Simulation summary

Formula & Case & Functional & Remark & Binding energy of the Ru 3d5/2 photoemission line (zero at the Fermi level, calibrated using one measured line) [eV] & Ru 3d5/2 core-level shift with respect to the substrate line [eV] \\
\hline
Ru(0001) surface with a 1/4 ML p(2×2) oxygen adlayer in hcp hollow sites & surface Ru atom (bonded to O and 9 Ru, and to O of the adsorbate; 1.1 Å below the adsorbate-free surface's top heavy atom) beside intact adsorbed 2,2,6,6-tetramethyl-3,5-heptanedione (enol), coverage 0.57 per nm² & RPBE ΔSCF on r2SCAN+rVV10 geometries & its lab check passed, but had no case like this & 280.07 & 0.08 \\